Computed values

compound, space group, case, functional, remark, result
Na₂IrBr₆, P3̄1m, -, r²SCAN+rVV10, -, Ir-site μ_spin magnitude (incl. SOC) 0.06 μB; total spin magnetization with SOC 0.10 μB per formula unit
BaSrO₂, R3̄m, "La_{Ba}, in the growth that favours it most", r²SCAN with HSE06 band edges, further charges may be stable, "formation energy (charge +1, Fermi level at VBM) -3.66 eV; formation energy (charge 0, Fermi level at VBM) 0.33 eV"
Mn₂CoRh₉, P4/mmm, -, r²SCAN+SOC, -, anisotropy constant K -0.78 MJ/m³; MAE -0.27 meV per magnetic atom
BaIrZnGa₂, P4/mmm, 193Ir Mössbauer spectrum, DFT (r2SCAN), -, QS(Ir) -0.21 mm/s; zz component of the Ir electric-field-gradient tensor in its principal axis system -1.38 ×10²¹ V/m²; EFG asymmetry parameter η at the Ir site 0.00